Computed values

crystal	system	functional	remark	lower limit of log10 of the uptake rate on TiN(100) over that on Si3N4 (250 °C)	lower limit of log10 of the uptake rate on TiN(100) over that on Si3N4 (350 °C)	upper limit of log10 of the uptake rate on TiN(100) over that on Si3N4 (250 °C)	upper limit of log10 of the uptake rate on TiN(100) over that on Si3N4 (350 °C)
clean TiN(100) vs. amorphous Si3N4 (4.3 NH2/nm², 4.3 NH/nm²)	initial uptake of tricarbonyl(trimethylenemethane)ruthenium after the inhibitor trichloro(propyl)silane (100 Pa; a full layer wherever it stays), precursor at 10 Pa	transition-state theory on rev-vdW-DF2//r2SCAN+rVV10 (no better than guessing on published processes)	this method missed its lab check on sticking probabilities; first steps on ideal surfaces, not a film's selectivity; one patch of a glass that a learned potential made; the limits are for a further step that takes 1 s or no time; the slab has a lower form; this approach missed its lab check on selectivity; uptake on Si3N4 is rough; uptake on TiN(100) is rough	9.7	6.0	11.6	9.4